zirconia (ZrO₂) [P2₁/m, no. 11] by DFT-HSE06 -> computed band gap 5.89 eV [observed: ZrO2 (phase not stated): band gap = 5.8 eV]
Ru1 Se1 Te1 [P2₁3, no. 198] by DD-r2SCANH with spin-orbit coupling -> computed band gap 0.86 eV
Cr1 S4 Ta5 [Aem2, no. 39] by DFT-HSE06 -> computed band gap 0.00 eV
rock-salt BaTe [Fm-3m] by DFT-HSE06 -> computed band gap 2.30 eV
As1 Hf15 O32 [P1, no. 1] by DFT-HSE06 -> computed band gap 3.57 eV
Ba1 Cu1 La1 S3 [Pnma, no. 62] by DFT-HSE06 -> computed band gap 1.92 eV
F1 Rb3 Te1 [Pm3̄m, no. 221] by DFT-HSE06 -> computed band gap 3.15 eV
Be2 Cd5 O7 [Cc, no. 9] by DFT-HSE06 -> computed band gap 2.12 eV